crystal	symmetry	system	method	remark	result
SrP	P6̄2m, no. 189	electrons in the conduction band	HSE06 with spin–orbit coupling	-	Seebeck coefficient at room temperature and a carrier concentration of 1e+18 cm⁻³ -399 μV/K; Seebeck coefficient at room temperature and a carrier concentration of 1e+19 cm⁻³ -210 μV/K; Seebeck coefficient at room temperature and a carrier concentration of 1e+20 cm⁻³ -76 μV/K; Seebeck coefficient at room temperature and a carrier concentration of 1e+21 cm⁻³ -46 μV/K
TeO₂	Fdd2, no. 43	valence-band holes	HSE06 with spin–orbit coupling	-	Seebeck coefficient at room temperature and a carrier concentration of 1e+18 cm⁻³ 725 μV/K; Seebeck coefficient at room temperature and a carrier concentration of 1e+19 cm⁻³ 527 μV/K; Seebeck coefficient at room temperature and a carrier concentration of 1e+20 cm⁻³ 332 μV/K; Seebeck coefficient at room temperature and a carrier concentration of 1e+21 cm⁻³ 152 μV/K
LiAs	P2₁/c, no. 14	valence-band holes	r2SCAN with spin–orbit coupling	The undoped crystal's own electrons and holes change the coefficient by 10 μV/K or more up to 10¹⁹ per cm³ at 900 K, and the second set's often at heavier doping and lower temperature too. Those values hang on the gap, and on giving electrons and holes the same relaxation time. r2SCAN usually makes a gap too narrow. HSE06 gives these bands a gap of 0.98 eV	Seebeck coefficient at room temperature and a carrier concentration of 1e+18 cm⁻³ 507 μV/K; Seebeck coefficient at room temperature and a carrier concentration of 1e+19 cm⁻³ 310 μV/K; Seebeck coefficient at room temperature and a carrier concentration of 1e+20 cm⁻³ 126 μV/K; Seebeck coefficient at room temperature and a carrier concentration of 1e+21 cm⁻³ 34 μV/K
Ba₅Si₈O₂₁	C2/c, no. 15	valence-band holes	r2SCAN with spin–orbit coupling	The holes are so heavy that they may hop rather than move in bands, which the calculation assumes	Seebeck coefficient at room temperature and a carrier concentration of 1e+18 cm⁻³ 702 μV/K; Seebeck coefficient at room temperature and a carrier concentration of 1e+19 cm⁻³ 503 μV/K; Seebeck coefficient at room temperature and a carrier concentration of 1e+20 cm⁻³ 304 μV/K; Seebeck coefficient at room temperature and a carrier concentration of 1e+21 cm⁻³ 102 μV/K
CaGa₂TeO₆	C2/c, no. 15	valence-band holes	HSE06 with spin–orbit coupling	-	Seebeck coefficient at room temperature and a carrier concentration of 1e+18 cm⁻³ 745 μV/K; Seebeck coefficient at room temperature and a carrier concentration of 1e+19 cm⁻³ 547 μV/K; Seebeck coefficient at room temperature and a carrier concentration of 1e+20 cm⁻³ 349 μV/K; Seebeck coefficient at room temperature and a carrier concentration of 1e+21 cm⁻³ 159 μV/K
AlPS4	I222	holes	HSE06 with spin–orbit coupling	-	Seebeck coefficient at room temperature and a carrier concentration of 1e+18 cm⁻³ 636 μV/K; Seebeck coefficient at room temperature and a carrier concentration of 1e+19 cm⁻³ 439 μV/K; Seebeck coefficient at room temperature and a carrier concentration of 1e+20 cm⁻³ 247 μV/K; Seebeck coefficient at room temperature and a carrier concentration of 1e+21 cm⁻³ 88 μV/K
Bi₂O₂(SeO₄)	Ccce, no. 68	electrons in the conduction band	HSE06 with spin–orbit coupling	-	Seebeck coefficient at room temperature and a carrier concentration of 1e+18 cm⁻³ -432 μV/K; Seebeck coefficient at room temperature and a carrier concentration of 1e+19 cm⁻³ -239 μV/K; Seebeck coefficient at room temperature and a carrier concentration of 1e+20 cm⁻³ -85 μV/K; Seebeck coefficient at room temperature and a carrier concentration of 1e+21 cm⁻³ -17 μV/K
Na₂PtC₂	P3̄m1, no. 164	electrons in the conduction band	HSE06 with spin–orbit coupling	-	Seebeck coefficient at room temperature and a carrier concentration of 1e+18 cm⁻³ -397 μV/K; Seebeck coefficient at room temperature and a carrier concentration of 1e+19 cm⁻³ -207 μV/K; Seebeck coefficient at room temperature and a carrier concentration of 1e+20 cm⁻³ -67 μV/K
Se₂S	P1, no. 1	electrons in the conduction band	HSE06 with spin–orbit coupling	-	Seebeck coefficient at room temperature and a carrier concentration of 1e+18 cm⁻³ -468 μV/K; Seebeck coefficient at room temperature and a carrier concentration of 1e+19 cm⁻³ -277 μV/K; Seebeck coefficient at room temperature and a carrier concentration of 1e+20 cm⁻³ -114 μV/K; Seebeck coefficient at room temperature and a carrier concentration of 1e+21 cm⁻³ -28 μV/K
BiCdSe₂I	C2/m, no. 12	electrons in the conduction band	r2SCAN with spin–orbit coupling	The undoped crystal's own electrons and holes change the coefficient by 10 μV/K or more up to 10¹⁸ per cm³ at 900 K, and the second set's often at heavier doping and lower temperature too. Those values hang on the gap, and on giving electrons and holes the same relaxation time. r2SCAN usually makes a gap too narrow. HSE06 gives these bands a gap of 1.58 eV	Seebeck coefficient at room temperature and a carrier concentration of 1e+18 cm⁻³ -527 μV/K; Seebeck coefficient at room temperature and a carrier concentration of 1e+19 cm⁻³ -333 μV/K; Seebeck coefficient at room temperature and a carrier concentration of 1e+20 cm⁻³ -161 μV/K; Seebeck coefficient at room temperature and a carrier concentration of 1e+21 cm⁻³ -13 μV/K
FePS	P2₁/c, no. 14	valence-band holes	r2SCAN with spin–orbit coupling	The undoped crystal's own electrons and holes change the coefficient by 10 μV/K or more up to 10¹⁹ per cm³ at 600 K and up to 10²⁰ at 900 K, and the second set's often at heavier doping and lower temperature too. Those values, of which some even have their sign reversed, hang on the gap, and on giving electrons and holes the same relaxation time. r2SCAN usually makes a gap too narrow	Seebeck coefficient at room temperature and a carrier concentration of 1e+18 cm⁻³ 719 μV/K; Seebeck coefficient at room temperature and a carrier concentration of 1e+19 cm⁻³ 522 μV/K; Seebeck coefficient at room temperature and a carrier concentration of 1e+20 cm⁻³ 328 μV/K; Seebeck coefficient at room temperature and a carrier concentration of 1e+21 cm⁻³ 157 μV/K
K₃AuSe₂	R3̄c, no. 167	valence-band holes	r2SCAN with spin–orbit coupling	The holes are so heavy that they may hop rather than move in bands, which the calculation assumes	Seebeck coefficient at room temperature and a carrier concentration of 1e+18 cm⁻³ 727 μV/K; Seebeck coefficient at room temperature and a carrier concentration of 1e+19 cm⁻³ 529 μV/K; Seebeck coefficient at room temperature and a carrier concentration of 1e+20 cm⁻³ 330 μV/K; Seebeck coefficient at room temperature and a carrier concentration of 1e+21 cm⁻³ 131 μV/K